DFT results

* monoclinic TiSb2 (titanium diantimonide) (C2/m, monoclinic): r2SCAN interband ε2 (0.5 eV) 49, interband ε2 (0.75 eV) 31, interband ε2 (1 eV) 25, interband ε2 (1.25 eV) 18, interband ε2 (1.5 eV) 19, interband ε2 (2 eV) 21
* rhombohedral LaIrZnAl (R3m, rhombohedral): r2SCAN interband ε2 (3 eV) 11, interband ε2 (5 eV) 8.5
* hexagonal HfCrC (P-62m, hexagonal): r2SCAN interband ε2 (0.5 eV) 18, interband ε2 (0.75 eV) 21, interband ε2 (1 eV) 21, interband ε2 (1.25 eV) 20, interband ε2 (1.5 eV) 23, interband ε2 (2 eV) 32
* trigonal SrNbTeO6 (P-31c, trigonal): r2SCAN interband ε2 (0.5 eV) 0.00, interband ε2 (0.75 eV) 0.00, interband ε2 (1 eV) 0.00, interband ε2 (1.25 eV) 0.00, interband ε2 (1.5 eV) 1.6, interband ε2 (2 eV) 4.9
* ZrZn5 (P6/mmm): r2SCAN interband ε2 (3 eV) 15, interband ε2 (5 eV) 13
* tetragonal Hf4MoIn3 (P4/mmm, tetragonal): r2SCAN interband ε2 (3 eV) 20, interband ε2 (5 eV) 9.6
* orthorhombic FeCoAlB2 (Amm2, orthorhombic): r2SCAN interband ε2 (3 eV) 12, interband ε2 (5 eV) 11
* SrPtAl (P4/nmm): r2SCAN interband ε2 (0.5 eV) 42, interband ε2 (0.75 eV) 20, interband ε2 (1 eV) 17, interband ε2 (1.25 eV) 20, interband ε2 (1.5 eV) 14, interband ε2 (2 eV) 15